Simulation summary

zinc telluride (ZnTe) [F-43m, #216], in shear on (111) along [-1-12], other stresses relaxed
functional: r2SCAN meta-GGA
min. Zn-Te distance at max. stress (neighbors defined at zero strain): 2.58 angstrom
longest Zn-Te distance at maximum stress among pairs that are neighbours in the undeformed lattice: 2.88 angstrom

Rh interstitial in a-Y2Si2O7, charge +2, Fermi level at mid-gap, mean over cells' lowest sites
functional: r2SCAN+rVV10 on r2SCAN geometries
remark: not checked against measurements; a learned potential made the glass
dissolution energy relative to bulk Rh: 2.80 eV
incorporation energy relative to an isolated Rh atom: -2.98 eV

HCOOH* dissociation to HCOO* and H* on the Rh(111) surface at a Cp precoverage of 1.3 nm⁻², 1.57 nm² cell
functional: r2SCAN+rVV10//rev-vdW-DF2
remark: not checked against measurements; the slab's lower magnetic state isn't used
ΔrE for separately adsorbed species: -0.97 eV

rutile (titanium(IV) oxide), Mo on the Ti site, charge 0, spin 1, about C2h symmetry, nucleus: Ti with 6 O at 1.93 to 2.00 Å, 3.59 Å from the atom with the most spin, mean of 2 alike
functional: DD-PBE0 on HSE06 geometries
remark: not checked against measurements
quadrupole coupling constant eQV_zz/h for titanium-47: -17.1 MHz

wurtzite AlN [P63mc], Mo on Al's site, net spin 2 μB at charge +1 and 1 μB at charge 0
functional: r2SCAN meta-GGA
remark: the spin is unsure; such values missed their lab check
energy released on relaxing charge state +1 from the equilibrium geometry of charge state 0 to its own: 0.72 eV
Huang–Rhys factor for lattice relaxation after the charge-state change 0 → +1, evaluated in charge state +1: 17
accepting-mode phonon energy ħΩ for charge state +1, along the +1/0 configuration coordinate: 35 meV
energy released on relaxing charge state 0 from the equilibrium geometry of charge state +1 to its own: 0.71 eV
Huang–Rhys factor for lattice relaxation after the charge-state change +1 → 0, evaluated in charge state 0: 16
accepting-mode phonon energy ħΩ for charge state 0, along the +1/0 configuration coordinate: 35 meV

trimolybdenum silicide (Mo3Si) [Pm-3n, #223], Ta on the Si site
functional: optB86b-vdW on r2SCAN geometries
remark: not checked against measurements
heat of solution of tantalum (references: bulk Ta and bulk Si): 1.87 eV

Ir(111) slab with a p(2×2) array of O adatoms in threefold fcc positions (¼ monolayer), Br atom (bonded to Ti, and to Ir of the surface; one of 3 alike) of intact adsorbed TiBr4, coverage 0.98 per nm²
functional: r2SCAN+rVV10
remark: at best metastable, as a reacted form is lower; a bond of the surface opens
r(Br-Ti): 2.60 angstrom
Br–Ir(surf) bond length: 2.55 angstrom
height z (z = 0 at the top heavy atom of the adsorbate-free surface): 1.3 angstrom

perovskite (SrTiO3)_8 containing 1 Sr-site Ba and 1 Ti-site Hf, one quasi-random cell, stress-free, space group R3
functional: r2SCAN+rVV10
remark: not checked against measurements
VBM O fraction: 0.98
Ti weight at the conduction band minimum (CBM): 0.91
O weight at the conduction band minimum (CBM): 0.06

Si2N2O [Cmc21], Al on Si's site next to F on O's site, charge -1, spin 1/2, about C1 symmetry, nucleus: Al with 3 N at 1.83 to 1.87 Å and 1 F at 1.84 Å, part of the defect, 2.86 Å from the atom with the most spin
functional: HSE06 hybrid DFT
remark: this charge is never the stable one
²⁷Al CQ: 9.69 MHz
EFG asymmetry parameter η: 0.44
atomic spin population (Voronoi partitioning): 0.123 electrons
s-orbital spin population in the atom's PAW sphere: 0.007 electrons
Np↑ − Np↓ in the atom's PAW sphere: 0.015 electrons
integrated d spin density inside the atomic PAW sphere: 0.006 electrons

hydroxylated (-111) surface of monoclinic ZrO2 with 4.5 bridging OH groups per nm², surface Zr atom (bonded to 6 O, and to Cl of the adsorbate; 1.5 Å below the adsorbate-free surface's top heavy atom; one of 2 alike) beside intact adsorbed SiHCl3, coverage 0.75 per nm²
functional: HSE06 ΔSCF on r2SCAN+rVV10 geometries
remark: its lab check passed, but had no case like this; its calibration, in a metal, may not carry over; at best metastable, as a reacted form is lower; a bond of the surface opens; less sure for a transition metal in a compound
Zr 3d5/2 BE (vs. E_vac of the adsorbate-free surface, one-point calibration to experiment): 186.31 eV

monoclinic HfO2 [P21/c], Nb on Hf's site next to Si on Hf's site, net spin 1 μB at charge +2 and 0 μB at charge +1
functional: HISS
remark: the same atoms are lower as another defect; such barriers missed their lab check, and real ones can be far lower
classical barrier for electron capture at charge state +2 (configuration-coordinate diagram): 2.48 eV

reaction Al(EtCp)I2* → AlI2* + (EtCp)* on Al/Ir-terminated IrAl(110)
functional: harmonic transition-state theory on rev-vdW-DF2
remark: this method missed its lab check on barriers; further bonds break past the saddle
log10 of the reverse rate coefficient in s⁻¹ per surface site at 300 °C, for unit coverages of the reacting species: 7.6

cubic yttrium sesquioxide [Ia-3, #206], Al on the Y site, charge +1, spin 1/2, on the Y site with 6 O at a mean 2.28 Å, about C1 symmetry, nucleus: Y with 6 O at 2.23 to 2.39 Å, 2.23 Å from the atom with the most spin
functional: DD-PBE0 on HSE06 geometries
atomic spin population (Voronoi partitioning): -0.014 electrons

H-terminated Si(111), reaction GeH3SiH3(g) + H* → SiH3* + GeH4(g) (exchange with a surface group; the molecule's Si atom gives one of its own H atoms to the leaving group, and takes the surface's) at a surface Si atom, 1.15 nm² cell
functional: HSE06-D3(BJ)//r2SCAN+rVV10 with a ωB97M-V cluster correction
remark: not checked against measurements
intrinsic activation energy (adsorbed state to transition state): 1.93 eV
relative energy of the TS (separated reactants = 0): 1.63 eV
ΔE‡_rev (adsorbed products → TS): 2.07 eV
overall activation energy (maximum energy increase from any state to any later state, including desorption): 1.93 eV

gaseous Mo(CO)5(thf)⁻, doublet, in loosely held pieces, anion of: pentacarbonyl(tetrahydrofuran)molybdenum
functional: ωB97X-D3(BJ)
net Hirshfeld charge on the Mo atom: 0.15 e
Hirshfeld atomic spin population of molybdenum: 0.28

Ru-substituted ZrSi2(021) (Si-terminated, one Si → Ru, site depth 0.4 Å), axes c < a < b, Ru relaxes off the site
functional: rev-vdW-DF2
shortest Ru–Zr distance: 2.90 angstrom

a-SiC:H with 42 at.% H (modeled as Si40C44H60), reaction Si-H + CH3OH → Si-OCH3 + H2 of one molecule with one Si-H bond, at one 1.49 Å bond picked for a low transition state, with the attacked Si bonded to 1 H and 3 C, and the leaving H to 1 Si
functional: r2SCAN+rVV10
remark: the glass is a bond-switching model
calculated Eg (Γ point, unreacted cell without the molecule): 2.92 eV
calculated Γ-point band gap of the supercell in the pre-reaction complex: 2.94 eV
calculated Γ-point band gap of the cell at the transition state: 2.91 eV
calculated supercell band gap at Γ in the product state: 2.91 eV

gaseous Rh(MeCp)(C4H6), name: (butadiene)(methylcyclopentadienyl)rhodium
functional: binary-encounter-Bethe (BEB) theory on G0W0 levels//ωB97X-D3(BJ)
remark: not checked against measurements
Maxwellian electron-impact ionization rate coefficient at Te = 2 eV: 2e-15 m³/s
Maxwellian electron-impact ionization rate coefficient at Te = 3 eV: 1.2e-14 m³/s
Maxwellian electron-impact ionization rate coefficient at Te = 5 eV: 5.9e-14 m³/s
Maxwellian electron-impact ionization rate coefficient at Te = 10 eV: 2.6e-13 m³/s

amorphous phase of In-Ga-Zn-O with 3:1:2 cation stoichiometry, In atom (bonded to 6 O; 3.95 Å from the defect) at interstitial H (charge -1; as a hydroxyl; nearest metals In at 2.5 Å, In at 2.6 Å, Zn at 2.6 Å, Zn at 2.7 Å and Zn at 2.7 Å)
functional: LAK on r2SCAN geometries
remark: such values missed their lab check, which had only other elements; a learned potential made the glass; metals trap two of the electrons, and in HSE06 such forms are almost never as stable as charge +1; includes a lasting rearrangement of the glass
indium-115 quadrupolar coupling C_Q: -150 MHz

amorphous Ga2O3, O atom (bonded to 4 Ga; 3.53 Å from the defect) at an O vacancy holding one H (charge +1; as H on metal; the missing O was bonded to 3 Ga; nearest metals Ga at 1.9 Å, Ga at 2.1 Å, Ga at 2.1 Å, Ga at 3.0 Å and Ga at 3.2 Å)
functional: LAK on r2SCAN geometries
remark: such values missed their lab check; a learned potential made the glass; the sign means little, as η is near 1
nuclear quadrupole coupling constant C_Q of ¹⁷O: -2.13 MHz

otherwise adsorbate-free GaSb(110) surface, reaction C2H5* + H* → C2H6(g) (recombinative desorption) at two top atoms that face each other across a trough (Ga-C2H5 and Sb-H), 1.58 nm² cell
functional: HSE06-D3(BJ)//r2SCAN+rVV10
remark: r2SCAN+rVV10 missed its lab check on barriers
activation energy Ea: 1.05 eV
ΔE‡_rev (adsorbed products): 2.02 eV

aqueous cleavage of the Si-O bond of Si(SiH3)3-OH (a cluster model of silicon) by acid hydrolysis with H3O⁺, 3 further explicit waters, etchant at 1 mol/L, associative path
functional: DLPNO-CCSD(T)/CBS//B3LYP-D4 plus ωB97M-V/SMD solvation
remark: this method missed its lab check; the change with temperature is unreliable; rough, as its top isn't a saddle; probably too high, as the hydronium must stay beside the bond
log₁₀(k_TST/s⁻¹) per bond (80 °C, [etchant] = 1 M): -0.8
log₁₀(k_TST/s⁻¹) per bond (160 °C, [etchant] = 1 M): -0.1

tetragonal SrTiO3 [I4/mcm], Hg on Ti's site, charge -1, spin 1/2, about C1 symmetry, nucleus: O with 1 Ti at 1.87 Å, 1 Hg at 2.12 Å and 3 Sr at 2.54 to 3.04 Å, 2.12 Å from the atom with the most spin, mean of 2 alike
functional: DD-PBE0 on HSE06 geometries
remark: this charge is never the stable one; some of the distortion may be the host's own
¹⁷O A_iso: -51.9 MHz
A_dip(¹⁷O) (A∥ = A_iso + 2A_dip): -23.7 MHz
quadrupolar coupling constant χ of oxygen-17: -5.34 MHz
atomic spin population (Voronoi partitioning): 0.142 electrons

cleavage of the Sn–O bond by aqueous F⁻ in the Sn(OH)F2-OSn(OH)3 cluster model of SnO2, 3 further explicit waters, etchant at 1 mol/L, a path on which the metal first binds the new group
functional: PBE0-D3(BJ)/SMD//B3LYP-D4
remark: this method missed its lab check; the vibrations don't confirm a saddle; includes the metal's uptake of water; the metal may hold too few waters; forms with a further bridge, which can be much lower, were left out
Gibbs free energy of the first transition state (Sn-F bond formation and H transfer) relative to the separated reactants at 25 °C: -83.9 kJ/mol

amorphous In-Zn mixed oxide with a molar In-to-Zn ratio of 1:2, O atom (bonded to 1 In and 3 Zn at 1.94 to 2.20 Å), defect-free, quenched sample 6
functional: HSE06 on r2SCAN geometries
remark: such values missed their lab check; a learned potential made the glass
nuclear quadrupole coupling constant C_Q of ¹⁷O: 1.82 MHz

O vacancy near the interface of a-Al2O3 on ML MoS2, 3.7 Å into the amorphous Al2O3 from interface 1, at a site bonded to 3 Al
functional: HSE06+D3(BJ)
remark: one site in one model; one charge is only metastable; not converged with the cell's size; this method missed its lab check
CTL (+1/0) referenced to the VBM of single-layer MoS2: 2.50 eV
(+1/0) charge transition level relative to the monolayer MoS2 CBM, measured downward: -0.38 eV
Fermi level above the amorphous Al2O3 VBM at which charge states +1 and 0 have equal formation energy: 3.20 eV
EC − Et (+1/0, a-Al2O3): 2.23 eV

the aqueous equilibrium [Hf(C6H4O2)(H2O)6]²⁺ ⇌ [Hf(C6H4O2)(OH)(H2O)4]⁺ + H2O + H⁺, ligand, in any protonation state: catecholate
functional: PBE0-D3(BJ)/SMD//B3LYP-D4 with 12 explicit outer waters
remark: the same calculation in ωB97M-V/SMD missed its lab check; the method's mean absolute error on like measurements is 2.2 log units
pKa value at 25 °C: -0.2

amorphous Ga-Zn mixed oxide with a molar Ga-to-Zn ratio of 1:5, Zn atom (bonded to 4 O at 1.95 to 2.08 Å) (the lower in coupling of 2 such), defect-free, quenched sample 5
functional: r2SCAN meta-GGA
remark: such values missed their lab check; a learned potential made the glass
nuclear quadrupole coupling constant C_Q of ⁶⁷Zn: 11.6 MHz
EFG asymmetry parameter η: 0.63

(111)-oriented BaF2 surface, reaction Ba* + 2 F* + 2 pyridine(g) → Ba vacancy + BaF2(py)2(g) (py = pyridine) at a top Ba atom (originally bonded to 7 F), 1.48 nm² cell
functional: RPBE//r2SCAN+rVV10
remark: not checked against measurements
overall reaction energy, normalized per atom removed: 3.59 eV

AlAs (F-43m) with Ge on 6.25% of the As sites (1.4×10²¹ cm⁻³), periodic array of neutral dopants, at the undoped r2SCAN lattice, no spin-orbit coupling
functional: LAK on r2SCAN geometries
remark: not checked against measurements
energy of the lowest VBM-derived level in the doped crystal relative to the undoped VBM: -0.480 eV
VBM spectral weight (lowest split component): 18 %
doping-induced shift of the second-lowest VBM-derived level: 0.302 eV
share of the valence-band-edge spectral weight in the second-lowest split level: 81 %

gaseous InMe3(PMe3), name: trimethyl(trimethylphosphine)indium
functional: binary-encounter-Bethe (BEB) theory on G0W0 levels//ωB97X-D3(BJ)
remark: not checked against measurements
total electron impact ionisation cross-section at 10 eV: 0.801 Å²
total electron impact ionisation cross-section at 12 eV: 1.95 Å²
total electron impact ionisation cross-section at 15 eV: 5.06 Å²
total electron impact ionisation cross-section at 20 eV: 11.5 Å²
total electron impact ionisation cross-section at 30 eV: 20.7 Å²
total electron impact ionisation cross-section at 50 eV: 27.6 Å²

amorphous phase of In-Ga-Zn-O with 3:2:1 cation stoichiometry, O atom (bonded to 2 In and 1 Ga; 2.87 Å from the defect) at an O vacancy with one H 2.8 Å away (charge -1; as H on metal; the missing O was bonded to 4 In; the metals nearest to the vacant site are In at 1.7 Å, In at 2.0 Å, In at 2.2 Å, In at 2.4 Å and Ga at 3.4 Å)
functional: r2SCAN meta-GGA
remark: such values missed their lab check; a learned potential made the glass; it may ionize in a larger cell; metals trap two of the electrons, and in HSE06 such forms are almost never as stable as charge +1
nuclear quadrupole coupling constant C_Q of ¹⁷O: 5.82 MHz
EFG asymmetry parameter η: 0.26